First-principles data

MS0 run on TaVSi (space group P4/nmm) finished: D(E) averaged from about 0.2 eV below to about 0.2 eV above EF = 0.477 states/eV per atom
DFT (PBEsol) run on La6GeTe3S2(010) surface (space group C2/m), 6.4 Å film finished: D(E) averaged from about 0.2 eV below to about 0.2 eV above EF = 0.493 states/eV per atom
mBEEF run on HfAuIn(001) surface (space group Cmcm), 6.8 Å film finished: D(E) averaged from about 0.2 eV below to about 0.2 eV above EF = 0.615 states/eV per atom
DFT (r2SCAN) run on Ba2In2Bi2P(010) surface (space group C2/m), 4.3 Å film finished: D(E) averaged from about 0.2 eV below to about 0.2 eV above EF = 0.561 states/eV per atom
r²SCAN+SOC run on Sc2Ir3Ga(10-10) surface (space group P-3m1), 11.5 Å film finished: D(E) averaged from about 0.2 eV below to about 0.2 eV above EF = 0.461 states/eV per atom
HSEsol run on W4Ir5Zn (space group P4/mmm) finished: D(E) averaged from about 0.2 eV below to about 0.2 eV above EF = 0.334 states/eV per atom
DFT (r2SCAN) run on Pd7BiTe2(100) surface (space group I4/mmm), 4.3 Å film finished: D(E) averaged from about 0.2 eV below to about 0.2 eV above EF = 0.469 states/eV per atom
DFT (PBEsol) run on MgHf2In3(100) surface (space group Cmmm), 6.2 Å film finished: D(E) averaged from about 0.2 eV below to about 0.2 eV above EF = 0.784 states/eV per atom